A surface O atom (bonded to 3 Ti; level with the adsorbate-free surface's top heavy atom) beside reacted N2O (split into N2 (with no bond to the surface) and O (on Ti)) on O/TiN(111) (1 ML in bulk-continuation N sites, 1/3 of the O present as OH) (adsorbed at an areal density of 1.08/nm²) was studied in r2SCAN+rVV10 (remark: an idealized termination; other products may be lower), where its d_min(O–Ti) equals 1.93 angstrom and its longest O–Ti bond length equals 1.98 angstrom.